Compound  Case  Theory  Remark  Result
amorphous InGaZnO$_{4}$ generated with a cooling rate of 270 K/ps  O atom (neighbours Zn at 1.92 Å (which has 4 O), Zn at 1.95 Å (4 O), Zn at 1.99 Å (4 O), Zn at 2.03 Å (4 O); 3.13 Å from the defect) at an O vacancy (charge +2; the missing O was bonded to 2 In and 2 Zn; nearest metals In at 2.2 Å, In at 2.4 Å, Zn at 2.7 Å, Zn at 2.9 Å and Zn at 3.1 Å)  DFT (r2SCAN)  not checked against measurements; a learned potential made the glass; without the cell's charged background, about 0.2 eV higher per unit of positive charge; with the core hole its sign may differ  initial-state O 1s core-level shift (CLS) from the mean O binding energy in the defect-free film 0.81 eV; initial-state ΔBE(O 1s) vs. the same atom without the defect 0.88 eV
alpha-quartz SiO$_{2}$  Na interstitial adjacent to a Ge substitutional on Si, charge +1, atom: O with 1 Si at 1.64 Å, 1 Ge at 1.76 Å and 1 Na at 2.39 Å, 1.8 Å from the defect  r2SCAN ΔSCF  such values missed their lab check  O 1s core-level shift (CLS) referenced to the ideal bulk crystal 1.00 eV; O 1s BE shift due to initial-state effects, relative to the perfect lattice 1.45 eV; final-state term of the O 1s CLS (referenced to the defect-free bulk) -0.45 eV